Si at the coincidence interface of Rh(111) with O-terminated α-quartz SiO2(0001), one solute atom per 0.81 nm², matched at 13:4 surface cells, rotated by 13.9°, SiO2 strained by -1.5% and -1.5% | DFT-PBEsol (remark: not checked against measurements; an idealized interface, with no sites tried inside the SiO2; a lower, rearranged form isn't counted) | minimum segregation energy over all sites, relative to a substitutional site in bulk Rh (negative if bound) -1.19 eV
sigma-5 (310)[001] symmetric tilt grain boundary in fcc Rh with Al impurity, solute replacing Rh at 1.8 Å from the GB plane, coverage of 1 atom per 0.91 nm² | DFT-r2SCAN (remark: this method missed its lab check) | segregation energy ΔE_seg from a bulk Rh substitutional site (negative if bound) -0.15 eV
S-doped Rh(111)/bcc Ta(110) coincidence interface, 0.75 nm² of interface per solute atom, supercell with 6:5 surface cells, rotation angle 19.5°, in-plane strains in Ta of -0.4% and -2.4% | RPBE (remark: not checked against measurements; an idealized interface, with no sites tried inside the Ta) | minimum segregation energy over all sites, relative to a substitutional site in bulk Rh (negative if bound) -0.88 eV
W at the Rh/TiN coincidence phase boundary with (111) planes facing each other and Ti-terminated TiN, most open Rh site, solute density 1/1.00 nm⁻², coincidence cell 16:13, twist 13.9°, ε(TiN) = -0.4%, -0.4% | DFT-r2SCAN (remark: not checked against measurements; an idealized interface, with no sites tried inside the TiN) | segregation energy ΔE_seg from a bulk Rh substitutional site (negative if bound) 1.30 eV
P at the Rh(111)/3C-SiC(111) coincidence interface with Si-terminated SiC, solute at an Rh site, 2.7 Å from the interface plane, 0.75 nm² of interface per solute atom, matching 4:3 surface unit cells, rotated 30°, SiC at 0.7% and 0.7% strain | DFT-r2SCAN (remark: not checked against measurements; an idealized interface, with no sites tried inside the SiC) | segregation energy ΔE_seg from a bulk Rh substitutional site (negative if bound) -0.36 eV
Mn at the coincidence interface of Rh(111) with Ta-terminated WC-type TaN(0001), substituting on the most open Rh site, one solute atom per 1.00 nm², matched at 16:13 surface cells, rotated by 13.9°, TaN strained by 1.5% and 1.5% | DFT-r2SCAN (remark: not checked against measurements; an idealized interface, with no sites tried inside the TaN) | segregation energy ΔE_seg from a bulk Rh substitutional site (negative if bound) 0.60 eV